{"formula": "SrCaCu4O4", "sg": "I-4m2", "xc": "MACE-MPA-0 (machine-learned potential)", "average volume per atom [A^3/atom]": 14}
{"formula": "K2ScRuO6", "sg": "Fm-3m", "case": "Ca substitutional on Sc, 1 in 4", "xc": "AM05", "remark": "doubtful: it includes the strain energy of another functional's geometry", "substitution energy E_sub [eV]": 3.1}
{"formula": "NiAg2Cu2Ir2", "sg": "Cm", "xc": "HSE06 hybrid DFT", "average volume per atom [A^3/atom]": 14}
{"formula": "Sc2PdCuAl4", "sg": "Amm2", "xc": "OFR2", "remark": "doubtful: it includes the strain energy of another functional's geometry", "ΔEf [eV/atom]": -0.6}
{"formula": "Ba6PN2", "sg": "C2/m", "case": "(010) slab, 8.2 Å film", "xc": "TM", "remark": "doubtful: it includes the strain energy of another functional's geometry", "surface energy γ [J/m2]": 0.3}
{"formula": "Po", "sg": "Pm-3m", "case": "(311) surface, 5.0 Å film", "xc": "optPBE-vdW", "work function φ [eV]": 4.9}
{"formula": "SrLaNiO4", "sg": "I4mm", "xc": "PBEsol+DMFT", "largest long-lived d-shell local moment in the paramagnetic state [Bohr magnetons]": 0.594, "maximum equal-time d-shell moment [Bohr magnetons]": 1.366, "mass enhancement factor": 2.564}
{"formula": "CaO2", "sg": "Immm", "xc": "HSE06 hybrid DFT", "a-axis length [Å]": 3.971, "unit-cell edge length b [Å]": 4.212, "unit-cell parameter c [Å]": 4.578, "crystallographic density Dx [g/cm3]": 3.126, "mean nearest-neighbor separation [Å]": 1.779, "smallest interatomic separation [Å]": 1.466, "lab value": "CaO2 (I4/mmm): density = 3.23 g/cm³"}
{"formula": "Fr2PdAs", "sg": "Amm2", "xc": "r2SCAN meta-GGA", "a-axis length [Å]": 7.107, "unit-cell edge length b [Å]": 11.47, "unit-cell parameter c [Å]": 7.619, "crystallographic density Dx [g/cm3]": 6.709, "mean nearest-neighbor separation [Å]": 3.029, "mean interatomic distance between arsenic and its 2 nearest neighbouring atoms [Å]": 2.392}
{"formula": "TaW3Mo", "sg": "Fmm2", "xc": "DFT (PBEsol)", "Debye temperature from elastic constants [K]": 362.8}
{"formula": "Cs2Rb4Au6Sb3As", "sg": "Pm", "xc": "r2SCAN meta-GGA", "remark": "doubtful: it includes the strain energy of another functional's geometry", "ΔEf [eV/atom]": -0.6}
{"formula": "KTlCl2", "sg": "R-3m", "xc": "DD-PBE0", "calculated maximum bandgap in the neighbourhood of the Fermi energy [eV]": 6.084, "calculated energy of the lowest unoccupied state relative to the highest occupied state [eV]": 6.084}
{"formula": "AlB7N4P4", "sg": "Cm", "case": "sheet, 2 layers", "xc": "rVV10", "remark": "doubtful: the k-mesh, or the interpolation on it, may be too coarse", "work function φ [eV]": 5.3}
{"formula": "Co3Si", "sg": "P6_3/mmc", "case": "Ti substitutional on Co, 1 in 18", "xc": "HSE06 hybrid DFT", "substitution energy E_sub [eV]": -1.8}
{"formula": "Sr2Zn4AlSn3", "sg": "C222", "case": "In substitutional on Zn (site 2 of 3), 1 in 12", "xc": "HSEsol", "electronic DOS in a window of about ±0.4 eV centered on the Fermi energy [states/eV per atom]": 0.186}
{"formula": "NbRhSb", "sg": "F-43m", "xc": "r2SCAN meta-GGA", "remark": "doubtful", "net spin moment [μ_B/atom]": 0.3}
{"formula": "Y2PdGe2", "sg": "P4/mbm", "case": "(100) slab, 10.1 Å film", "xc": "HSE06 hybrid DFT", "work function φ [eV]": 3.2}
{"formula": "SrTaF7", "sg": "P21/m", "case": "(010) surface, 3.6 Å film", "xc": "r2SCAN+rVV10+SOC", "E_vac − E_CBM [eV]": 2.7}
{"formula": "LaNi2Al5", "sg": "Immm", "case": "Mn substitutional on Ni, 1 in 8", "xc": "r2SCAN+rVV10", "remark": "doubtful: it includes the strain energy of another functional's geometry", "substitution energy E_sub [eV]": 1.6}
{"formula": "Ti5GaSi2", "sg": "I4/mcm", "case": "neutral Ti vacancy (11-fold site), 32-atom cell, from the pure elements", "xc": "HSE06 hybrid DFT", "remark": "doubtful: it includes the strain energy of another functional's geometry", "E_form [eV]": 2.9}
{"formula": "AgNCO", "sg": "P21/m", "xc": "M11", "calculated electronic band gap [eV]": 8.6}
{"formula": "CaPd4Al6", "sg": "P-6m2", "xc": "HSEsol", "electronic DOS in a window of about ±0.4 eV centered on the Fermi energy [states/eV per atom]": 0.287}
{"formula": "CuGeP2", "sg": "I-42d", "xc": "PET-OMAD-S (machine-learned potential)", "stiffness matrix element C44 [GPa]": 27.96, "ν_VRH": 0.398}
{"formula": "Zr3MnAl3Si2", "sg": "P-62m", "case": "(10-10) slab, 11.4 Å film", "xc": "r2SCAN+rVV10", "surface energy γ [J/m2]": 1.9}